Calculated properties

- CoK2CsO2 (I4/mmm): r2SCAN meta-GGA band gap pressure coefficient 36.7 meV/GPa, computed dE_g/d ln V -1.21 eV, computed dE_g^dir/d ln V -1.21 eV, normalized volume derivative of the magnetic moment, (V/M)(dM/dV) 0.14, bulk modulus −V(∂P/∂V) 33.0 GPa
- Sn3AsO4F3 (R3): r2SCAN meta-GGA band gap pressure coefficient -200 meV/GPa, computed dE_g/d ln V 2.96 eV, computed dE_g^dir/d ln V 2.68 eV, bulk modulus −V(∂P/∂V) 14.8 GPa
- OsYPO (P4/nmm): r2SCAN meta-GGA 2p orbital population per O atom (occupied states) 4.9, E_F-referenced center of mass of the occupied O 2p partial DOS -4.31 eV
- CoCdP4O12 (C2/c): r2SCAN+U 2p orbital population per O atom (occupied states) 5.0, mean energy of the filled oxygen 2p states measured from the valence band edge -3.84 eV
- Zn16AuSc2 (R3m): r2SCAN meta-GGA free-carrier plasma frequency 3.78 eV, root-mean-square Fermi velocity 5.41 ×10⁵ m/s, product of electrical resistivity ρ and carrier mean free path λ 20.4 ×10⁻¹⁶ Ω m², lowest Drude plasma frequency 3.70 eV, largest principal plasma frequency 3.81 eV, ρλ product along the best axis 19.4 ×10⁻¹⁶ Ω m²
- La2NiRhSi4 (Amm2): r2SCAN meta-GGA net magnetization 0.12 μ_B/atom
- Pd3S2 (R32): r2SCAN meta-GGA nearest-neighbour Pd–S distance 2.43 Å
- MgZrGa (I4/mmm): r2SCAN meta-GGA reflectance at 450 nm 49 %, reflectance at 550 nm 49 %, reflectance at 633 nm 48 %, reflectance at 650 nm 49 %
- Al4AuRhY2 (Amm2): r2SCAN meta-GGA ε_1 at 633 nm -2.1, Im(ε) at 633 nm 22
- SnCs4S4 (P4_2/nmc): r2SCAN+rVV10 density-of-states mass of conduction electrons 0.53 m0, conduction band effective density of states N_c at room temperature 9.6e+18 per cm³, CB1–CB2 separation 0.02 eV, effective mass of holes 2.8 m0, hole DOS mass m_dh 7.0 m0, effective density of states in the valence band at room temperature 4.6e+20 per cm³
- PaTeClO6 (Imma): r2SCAN meta-GGA energy spacing of the two uppermost valence bands 0.09 eV
- Co4HfY (F-43m): r2SCAN meta-GGA reflectance at 450 nm 60 %, reflectance at 550 nm 61 %, reflectance at 633 nm 62 %, reflectance at 650 nm 61 %
- Al3PtRhNiZr3 (P-6): r2SCAN meta-GGA ε_1 at 633 nm 5.7, Im(ε) at 633 nm 28
- TaNb5Sn2 (P-4m2): r2SCAN meta-GGA principal component of the electric field gradient at the tantalum site -2.17 ×10²¹ V/m², asymmetry parameter of the electric field gradient at Ta 0.00, magnitude of C_Q(Ta) 166 MHz, highest nuclear quadrupole resonance frequency of tantalum 35.7 MHz, principal component of the electric field gradient at the tin site 1.77 ×10²¹ V/m², asymmetry parameter of the electric field gradient at Sn 0.02
- SnZn2Mg8 (C2/m): r2SCAN meta-GGA E_form -0.06 eV/atom
- MnMgP2O7 (P-1): r2SCAN+U shifted to the HSE06 gap long-wavelength refractive index 1.66, ε_∞ 2.74, n at 589 nm 1.67, long-wavelength birefringence 0.022, 589 nm birefringence 0.023, V-number 75